* Mo1 S2 Se2 Sn1 (No. 156): rVV10 atomic volume 22.7 Å³/atom
* Ca1 Pb1 Sr2 Te4 (No. 10): optPBE-vdW atomic volume 36.4 Å³/atom